Calculated properties

According to r2SCAN, cesium thallium bromide (CsTlBr3) [Fm-3m, cubic] has an electron effective mass of 0.23 electron masses.

According to PBEsol, cubic BaZrO3 [Pm-3m] (+0.75% uniaxial strain along [001]) has an electron effective mass of 0.48 electron masses.

At the WC level, TiGeN2O [Cc, monoclinic] (remark: doubtful) shows an electron effective mass of 2.17 electron masses.

At the PBE level, Sr2PtSeO6 [C2/m, monoclinic] (remark: doubtful) shows an electron effective mass of 0.88 electron masses.

At the optB88-vdW level, low kalsilite (KAlSiO4) (ε_biax = -3% in the (11-20) plane, all other strains zero) shows an electron effective mass of 0.50 electron masses.

According to PBE, In2Ga2AlN5 [C2221] (+0.5% uniaxial strain along [010]) has an electron effective mass of 0.10 electron masses.

At the PBEsol level, potassium tantalum niobium oxide (K3TaNb2O9) [Cm, monoclinic] ((100)-plane biaxial strain: -2%) shows an electron effective mass of 0.43 electron masses.

At the r2SCAN level, ScGa4Al3N8 [Pm] (-1% uniaxial strain along [100]) shows an electron effective mass of 0.26 electron masses.

According to PBE, lanthanum scandium oxide (La5ScO9) [P3m1, trigonal] has an electron effective mass of 1.85 electron masses.

According to LDA, gallium scandium aluminum oxide (GaScAl2O6) [R3, rhombohedral] ((0001)-plane biaxial strain: -0.75%) has an electron effective mass of 0.46 electron masses.

At the PBE level, Ti3GeO8 [Cmmm, orthorhombic] ((010)-plane biaxial strain: +1.2%) shows an electron effective mass of 0.88 electron masses.

At the LDA level, alpha-vanadium(V) oxide [Pmmn, orthorhombic] ((100)-plane biaxial strain: +3%) (remark: doubtful: it relaxed to a cell whose proportions differ from the given one's by over 8%) shows an electron effective mass of 2.06 electron masses.